Calculated properties

Within r2SCAN+rVV10, Cs2VTe2Se in #12 is found to have an electrons per atom (filled shells, Cs 5p) of 6.0, a band centre from the valence band top (filled shells, Cs 5p) of -8.49 eV, an electrons per atom (filled shells, V 3d) of 3.8, a band centre from the valence band top (filled shells, V 3d) of -1.76 eV, an electrons per atom (filled shells, Te 5s) of 1.8 and a band centre from the valence band top (filled shells, Te 5s) of -10.24 eV.
Within r²SCAN, La4In3Ga in #25 is found to have a calculated band gap of 0.00 eV.
V2RhIr in #123 was studied in r²SCAN, where its calculated band gap with spin-orbit coupling equals 0.00 eV.
Within r²SCAN, Ir2Zn5Ga in Immm is found to have a states at the Fermi level of 0.27 per eV per atom.